{"compound": "Ag8CeSe6", "space_group": "R-3, rhombohedral", "method": "r2SCAN meta-GGA", "ΔEf [eV per atom]": -0.48}
{"compound": "Bi2K3PuTe6", "space_group": "C2/m, monoclinic", "method": "r2SCAN+rVV10", "a-axis electron effective mass [m_e]": 17, "electron effective mass along b [m_e]": 27}
{"compound": "AgPu3S8Tl4", "space_group": "R-3m, rhombohedral", "method": "r2SCAN+rVV10", "ΔEf [eV per atom]": -1.19}
{"compound": "BaO5Ru", "space_group": "R-3c, rhombohedral", "method": "r2SCAN meta-GGA", "energy separation between the two highest valence bands [eV]": 0.00}
{"compound": "GaMn2Pt9", "space_group": "P4/mmm, tetragonal", "method": "r2SCAN meta-GGA", "K0 [GPa]": 231}
{"compound": "C16H32CoN2O16P4", "space_group": "P-1, triclinic", "method": "r2SCAN+rVV10", "m(Co) [Bohr magnetons]": 2.61}
{"compound": "Ag3Te", "space_group": "I4/mmm", "method": "r2SCAN meta-GGA", "spectral reflectance R(λ) at 450 nm [%]": 47, "spectral reflectance R(λ) at 550 nm [%]": 50, "spectral reflectance R(λ) at 633 nm [%]": 47, "spectral reflectance R(λ) at 650 nm [%]": 48}
{"compound": "BrCl2NY2", "space_group": "C2/m, monoclinic", "method": "r2SCAN+rVV10", "energy separation between the two highest valence bands [eV]": 0.37}
{"compound": "BrCl2Yb", "space_group": "C2/m, monoclinic", "method": "r2SCAN+rVV10", "volume per atom [A^3/atom]": 29.9}
{"compound": "IrMg4", "space_group": "I4/m, tetragonal", "method": "r2SCAN meta-GGA", "average interband contribution to Im(ε) in the 800–2500 nm range": 30}
{"compound": "Zr6CrSi2", "space_group": "P-62m", "method": "r2SCAN meta-GGA", "minimum Zr–Cr interatomic distance [angstrom]": 2.67, "minimum Zr–Si interatomic distance [angstrom]": 2.82}
{"compound": "IrPdZn6", "space_group": "Pmm2, orthorhombic", "method": "r2SCAN meta-GGA", "unscreened Drude plasma frequency ħω_p [eV]": 5.69, "lowest principal unscreened plasma frequency [eV]": 3.97, "energy of the lowest plasmon mode [eV]": 14.56, "−ε′/ε″ (633 nm)": 0.43, "total solar absorptance of an opaque surface [%]": 36, "daylight transmittance of a 10 nm film [%]": 27}
{"compound": "InMg6Ni2", "space_group": "Immm, orthorhombic", "method": "r2SCAN meta-GGA", "volume per atom [A^3/atom]": 19.0}
{"compound": "At3Cl3Zr2", "space_group": "Amm2, orthorhombic", "method": "r2SCAN+rVV10", "minimum Zr–Cl interatomic distance [angstrom]": 2.56, "minimum Zr–At interatomic distance [angstrom]": 2.96}
{"compound": "CsLiS", "space_group": "P4/nmm, tetragonal", "method": "HSE06 hybrid DFT", "calculated band-gap energy [eV]": 3.45}
{"compound": "K3PmTb2Te6", "space_group": "C2/m, monoclinic", "method": "r2SCAN+rVV10", "average electron effective mass [m_e]": 0.48}
{"compound": "AgGeMgPd", "space_group": "F-43m, cubic", "method": "r2SCAN meta-GGA", "imaginary part of the interband dielectric function at 3 eV": 15, "imaginary part of the interband dielectric function at 5 eV": 5.2}
{"compound": "B3Pt5Rh", "space_group": "C2/m, monoclinic", "method": "r2SCAN meta-GGA", "unscreened Drude plasma frequency ħω_p [eV]": 4.60, "lowest principal unscreened plasma frequency [eV]": 3.16, "energy of the lowest plasmon mode [eV]": 21.35, "total solar absorptance of an opaque surface [%]": 46, "daylight transmittance of a 10 nm film [%]": 32, "hyperbolic window width [eV]": 0.00}
{"compound": "BiCePd", "space_group": "F-43m, cubic", "method": "r2SCAN+rVV10", "unsigned on-site spin magnetic moment (Ce, w/ SOC) [Bohr magnetons]": 0.97}
{"compound": "LaNiPRhSb", "space_group": "P4/nmm, tetragonal", "method": "HSE06 hybrid DFT", "calculated Eg (with SOC) [eV]": 0.00}
{"compound": "As2BaGa2", "space_group": "P21/c, monoclinic", "method": "r2SCAN+rVV10", "elastic tensor component C11 [GPa]": 79.0, "elastic tensor component C12 [GPa]": 18.1, "elastic tensor component C13 [GPa]": 38.5, "elastic tensor component C22 [GPa]": 70.4, "elastic tensor component C23 [GPa]": 35.6, "elastic tensor component C33 [GPa]": 82.9}
{"compound": "Br3Cs2O2Rb5", "space_group": "I4/mmm, tetragonal", "method": "r2SCAN+rVV10", "ΔEf [eV per atom]": -1.59}
{"compound": "C16H12N2S", "space_group": "P-1", "method": "r2SCAN+rVV10", "per-atom electron population of the occupied C(2p) states": 2.8, "normalized first moment of the occupied C 2p projected density of states about the VBM [eV]": -4.98, "per-atom electron population of the occupied H(1s) states": 0.7, "normalized first moment of the occupied H 1s projected density of states about the VBM [eV]": -5.63, "per-atom electron population of the occupied N(2p) states": 3.5, "normalized first moment of the occupied N 2p projected density of states about the VBM [eV]": -3.80}
{"compound": "erbium ferrite orthoferrite", "method": "r2SCAN+U", "net magnetisation without the 4f contribution [μB per formula unit]": 0.00}
{"compound": "InMg2N", "space_group": "Cmcm, orthorhombic", "method": "r2SCAN meta-GGA", "σ_abs/V for a small spherical nanoparticle in water at λ = 400–700 nm [μm²/μm³]": 15, "σ_abs/V for a small spherical nanoparticle in water at λ = 700–1350 nm [μm²/μm³]": 3.3}
{"compound": "AlLa3MgO8Sr", "space_group": "Amm2, orthorhombic", "method": "r2SCAN meta-GGA", "mean Bader atomic volume of strontium [Å3]": 15.7, "mean Bader atomic volume of lanthanum [Å3]": 17.9, "mean Bader atomic volume of magnesium [Å3]": 4.2, "mean Bader atomic volume of aluminum [Å3]": 3.1, "mean Bader atomic volume of oxygen [Å3]": 13.4}
{"compound": "Ni8BAs2", "space_group": "C2/m", "method": "r2SCAN meta-GGA", "σ_abs/V for a small spherical nanoparticle in water at λ = 400–700 nm [μm²/μm³]": 18, "σ_abs/V for a small spherical nanoparticle in water at λ = 700–1350 nm [μm²/μm³]": 5.3}
{"compound": "Al24Pt9Y4", "space_group": "P-1, triclinic", "method": "r2SCAN meta-GGA", "ΔEf [eV per atom]": -0.99}
{"compound": "Sr6Mg5In", "space_group": "Cmmm", "method": "r2SCAN meta-GGA", "Re εr at 633 nm wavelength": -6.5, "imaginary permittivity ε″ at 633 nm": 13}
{"compound": "AlNNiSc", "space_group": "P4/nmm, tetragonal", "method": "r2SCAN meta-GGA", "imaginary part of the interband dielectric function at 0.5 eV": 35, "imaginary part of the interband dielectric function at 0.75 eV": 22, "imaginary part of the interband dielectric function at 1 eV": 16, "imaginary part of the interband dielectric function at 1.25 eV": 12, "imaginary part of the interband dielectric function at 1.5 eV": 9.2, "imaginary part of the interband dielectric function at 2 eV": 11}
{"compound": "C2CeNaO6", "space_group": "Pmc21, orthorhombic", "method": "r2SCAN+U", "Bader partial charge averaged over Na sites [e]": 0.90, "Bader partial charge averaged over Ce sites [e]": 2.28, "Bader partial charge averaged over C sites [e]": 2.36, "Bader partial charge averaged over O sites [e]": -1.32}
{"compound": "HfLaO11Ta3", "space_group": "C2, monoclinic", "method": "r2SCAN meta-GGA", "K0 [GPa]": 178}